crystal	symmetry	method	result
Sc<sub>2</sub>HfNi<sub>3</sub>	Cmmm, No. 65	r2SCAN	EFG tensor eigenvalue V<sub>zz</sub> for Sc 0.49 ×10²¹ V/m²; EFG asymmetry (Sc) 0.70; Sc quadrupolar coupling constant C<sub>Q</sub> (absolute value) 2.60 MHz; highest Sc NQR frequency 0.528 MHz; EFG tensor eigenvalue V<sub>zz</sub> for Hf -4.07 ×10²¹ V/m²; EFG asymmetry (Hf) 0.96
ScHfCu10	Pmmm	r2SCAN	EFG tensor eigenvalue V<sub>zz</sub> for Sc 3.67 ×10²¹ V/m²; EFG asymmetry (Sc) 0.09; Sc quadrupolar coupling constant C<sub>Q</sub> (absolute value) 19.5 MHz; highest Sc NQR frequency 4.17 MHz; EFG tensor eigenvalue V<sub>zz</sub> for Hf 19.0 ×10²¹ V/m²; EFG asymmetry (Hf) 0.11
Sc<sub>5</sub>NiGa<sub>4</sub>	P4/mmm, No. 123	r2SCAN	EFG tensor eigenvalue V<sub>zz</sub> for Ni -0.27 ×10²¹ V/m²; EFG asymmetry (Ni) 0.00; Ni quadrupolar coupling constant C<sub>Q</sub> (absolute value) 1.04 MHz; highest Ni NQR frequency 0.521 MHz
Cs<sub>2</sub>RaZn<sub>3</sub>F<sub>12</sub>	R-3m, No. 166	r2SCAN	EFG tensor eigenvalue V<sub>zz</sub> for Zn 2.44 ×10²¹ V/m²; EFG asymmetry (Zn) 0.70; Zn quadrupolar coupling constant C<sub>Q</sub> (absolute value) 7.20 MHz; highest Zn NQR frequency 2.00 MHz
CaAlSiH	P3m1, No. 156	r2SCAN	EFG tensor eigenvalue V<sub>zz</sub> for Ca 1.07 ×10²¹ V/m²; EFG asymmetry (Ca) 0.00; Ca quadrupolar coupling constant C<sub>Q</sub> (absolute value) 1.06 MHz; highest Ca NQR frequency 0.227 MHz; EFG tensor eigenvalue V<sub>zz</sub> for Al 2.03 ×10²¹ V/m²; EFG asymmetry (Al) 0.00
Al<sub>2</sub>B<sub>12</sub>H<sub>12</sub>	Fm-3, No. 202	r2SCAN	EFG tensor eigenvalue V<sub>zz</sub> for Al 0.00 ×10²¹ V/m²; EFG tensor eigenvalue V<sub>zz</sub> for B -0.75 ×10²¹ V/m²; EFG asymmetry (B) 0.15; B quadrupolar coupling constant C<sub>Q</sub> (absolute value) 0.733 MHz; highest B NQR frequency 0.368 MHz; EFG tensor eigenvalue V<sub>zz</sub> for H 1.94 ×10²¹ V/m²
Mohr's salt ((NH<sub>4</sub>)<sub>2</sub>Fe(SO<sub>4</sub>)<sub>2</sub>·6H<sub>2</sub>O)	-	r2SCAN+U+rVV10	EFG tensor eigenvalue V<sub>zz</sub> for N 0.51 ×10²¹ V/m²; EFG asymmetry (N) 0.58; N quadrupolar coupling constant C<sub>Q</sub> (absolute value) 0.253 MHz; highest N NQR frequency 0.226 MHz; EFG tensor eigenvalue V<sub>zz</sub> for Fe 19.3 ×10²¹ V/m²; EFG asymmetry (Fe) 0.27
PbFeNpO<sub>6</sub>	P-31c, No. 163	r2SCAN+U	EFG tensor eigenvalue V<sub>zz</sub> for Pb -6.74 ×10²¹ V/m²; EFG asymmetry (Pb) 0.01; EFG tensor eigenvalue V<sub>zz</sub> for Fe 1.40 ×10²¹ V/m²; EFG asymmetry (Fe) 0.02; EFG tensor eigenvalue V<sub>zz</sub> for O -3.51 ×10²¹ V/m²; EFG asymmetry (O) 0.43